Computed values

Within rVV10, MoV2S6 [R-3] (+2.4% uniaxial strain along [11-20]) is found to have a lattice parameter along the a axis of 5.628 Å, a lattice constant c of 17.54 Å, a mass density of 3.990 g/cm3, an average nearest-neighbor distance of 2.384 Å, a minimum first-shell distance around Mo of 2.437 Å and a longest Mo bond length in the first coordination shell of 2.448 Å. monoclinic Sn$_{2}$KCsO$_{3}$ [C2] was studied in PBEsol, where its CBM effective mass equals 0.74 m₀.